DFT results

r2SCAN-L predicts that the Pt_S⁰ defect in trigonal PtHfS2Se2 (space group P-3m1, No. 164) (cell size N_atoms = 24) has a calculated maximum gap around the Fermi energy of 1.121 eV and a calculated electronic gap between occupied and empty levels of 1.121 eV.
PBE0 predicts that the V_Au⁰ defect in orthorhombic AuKRbP (space group Amm2, No. 38) (cell size N_atoms = 32) (remark: doubtful) has a calculated maximum gap around the Fermi energy of 1.205 eV and a calculated electronic gap between occupied and empty levels of 1.205 eV.
B3PW91 gives K2NiF4-type Ca2SiO4 (space group I4/mmm) a calculated maximum gap around the Fermi energy of 6.418 eV and a calculated electronic gap between occupied and empty levels of 6.418 eV.
LDA gives the V_Cl⁰ defect (site 2 of 2) in rhombohedral ScLiNa2Cl6 (space group R3, No. 146) (cell size N_atoms = 40) a calculated maximum gap around the Fermi energy of 3.809 eV and a calculated electronic gap between occupied and empty levels of 0.070 eV.
HSE gives orthorhombic TiCaN2 (space group Pmmn, No. 59) a calculated maximum gap around the Fermi energy of 1.850 eV and a calculated electronic gap between occupied and empty levels of 1.850 eV.
HSE06+SOC gives monoclinic CdCaI4 (space group C2/m, No. 12) a calculated maximum gap around the Fermi energy of 3.015 eV and a calculated electronic gap between occupied and empty levels of 3.015 eV.
HSE predicts that In substituting for Mg in LiNbO3-type MgTiO3 (space group R3c) (1 in 8) has a calculated maximum gap around the Fermi energy of 4.626 eV, a calculated electronic gap between occupied and empty levels of 0.000 eV, a total spin moment ms of the cell of 1 μB and a maximum local spin moment of 0.165 μB. As measured, undoped MgTiO3 (geikielite, R-3) has a band gap of 3.7 eV.
HSE predicts that orthorhombic LaSeCl (space group Pnma, No. 62) has a calculated maximum gap around the Fermi energy of 2.127 eV and a calculated electronic gap between occupied and empty levels of 2.127 eV.
N12 gives the V_Rb⁰ defect (6-fold site) in glaserite-type Rb1.5Na0.5RuO4 (cell size N_atoms = 42) a calculated maximum gap around the Fermi energy of 0.483 eV and a calculated electronic gap between occupied and empty levels of 0.000 eV.
LDA gives the N_i⁰ defect in triclinic ordered Hg0.5Zn0.5C2N2Se2 (space group P1, No. 1) (cell size N_atoms = 28) (remark: doubtful) a calculated maximum gap around the Fermi energy of 1.312 eV.
HSE gives the Br_I defect (5-fold site) in orthorhombic CsCaI3 (cesium calcium iodide) (space group Cmcm, No. 63) (1-in-18 replacement) a calculated maximum gap around the Fermi energy of 4.628 eV and a calculated electronic gap between occupied and empty levels of 4.628 eV.
GGA-PBEsol gives Se substituting for Cl in CsMgTlCl6 (space group P312) (1 in 18) a calculated maximum gap around the Fermi energy of 2.799 eV and a calculated electronic gap between occupied and empty levels of 0.434 eV.
HSE predicts that triclinic NiNa4TeO6 (space group P-1, No. 2) has a calculated maximum gap around the Fermi energy of 3.821 eV, a calculated electronic gap between occupied and empty levels of 3.821 eV and a maximum local spin moment of 1.734 μB.
r2SCAN+rVV10 predicts that the V_Al⁰ defect (site 2 of 3) in rhombohedral Al3B2N5 (space group R3m, No. 160) (cell size N_atoms = 40) has a calculated maximum gap around the Fermi energy of 1.289 eV and a calculated electronic gap between occupied and empty levels of 0.063 eV.
r²SCAN predicts that the Y_Ba defect in monoclinic BaC2 (barium carbide) (space group C2/c, No. 15) (1-in-8 replacement) has a calculated maximum gap around the Fermi energy of 2.285 eV and a calculated electronic gap between occupied and empty levels of 0.000 eV.
HSE predicts that I substituting for Se in Zn3Se2Te (space group Imm2) (1 in 10) has a calculated maximum gap around the Fermi energy of 1.983 eV and a calculated electronic gap between occupied and empty levels of 0.000 eV.